| crystal | symmetry | functional | volume per atom [Å^3/atom] |
|---|---|---|---|
| Li2SiS3 | Cmc21 | LDA | 18.7 |
| WMoNb4C2N4 | Cm | HSE06 | 10.6 |